CaAgAs [Pnma] was studied in r²SCAN, where its field gradient Vzz (Ca) equals 0.79 ×10²¹ V/m², its field gradient's asymmetry (Ca) equals 0.18, its quadrupole coupling size (Ca) equals 0.783 MHz, its highest NQR line (Ca) equals 0.167 MHz, its field gradient Vzz (Ag) equals -2.10 ×10²¹ V/m² and its field gradient's asymmetry (Ag) equals 0.67.
Ca$_2$CuAs$_2$ [C2/m] was studied in r²SCAN, where its field gradient Vzz (Cu) equals 7.57 ×10²¹ V/m², its field gradient's asymmetry (Cu) equals 0.25, its quadrupole coupling size (Cu) equals 40.3 MHz and its highest NQR line (Cu) equals 20.3 MHz.
BaMnAlF7 [C2/c] was studied in r2SCAN+U, where its field gradient Vzz (Ba) equals 4.04 ×10²¹ V/m², its field gradient's asymmetry (Ba) equals 0.44, its quadrupole coupling size (Ba) equals 23.0 MHz, its highest NQR line (Ba) equals 11.9 MHz, its field gradient Vzz (Al) equals -0.75 ×10²¹ V/m² and its field gradient's asymmetry (Al) equals 0.28.
Within r2SCAN+U, V$_3$BO$_6$ [Pnma] is found to have a field gradient Vzz (B) of -0.57 ×10²¹ V/m², a field gradient's asymmetry (B) of 0.42, a quadrupole coupling size (B) of 0.561 MHz and a highest NQR line (B) of 0.288 MHz.
Within r²SCAN, LaNiGa$_3$ [I-4m2] is found to have a field gradient Vzz (La) of 3.17 ×10²¹ V/m², a field gradient's asymmetry (La) of 0.00, a quadrupole coupling size (La) of 15.8 MHz, a highest NQR line (La) of 3.38 MHz, a field gradient Vzz (Ni) of -0.87 ×10²¹ V/m² and a field gradient's asymmetry (Ni) of 0.00.
Within r²SCAN, Fe$_2$Pd$_9$In [P4/mmm] is found to have a field gradient Vzz (Fe) of -0.08 ×10²¹ V/m², a field gradient's asymmetry (Fe) of 0.00, a field gradient Vzz (In) of 0.73 ×10²¹ V/m², a field gradient's asymmetry (In) of 0.00, a quadrupole coupling size (In) of 13.6 MHz and a highest NQR line (In) of 2.26 MHz.
Sc$_2$Ru$_3$Si [P6$_3$/mmc] was studied in r²SCAN, where its field gradient Vzz (Sc) equals -0.25 ×10²¹ V/m², its field gradient's asymmetry (Sc) equals 0.00, its quadrupole coupling size (Sc) equals 1.33 MHz, its highest NQR line (Sc) equals 0.285 MHz, its field gradient Vzz (Ru) equals -9.24 ×10²¹ V/m² and its field gradient's asymmetry (Ru) equals 0.66.
Within r²SCAN, Yb$_2$RhRuO$_6$ [C2/m] is found to have a field gradient Vzz (Rh) of 1.59 ×10²¹ V/m², a field gradient's asymmetry (Rh) of 0.63, a field gradient Vzz (Ru) of 10.0 ×10²¹ V/m², a field gradient's asymmetry (Ru) of 0.35, a quadrupole coupling size (Ru) of 112 MHz and a highest NQR line (Ru) of 32.7 MHz.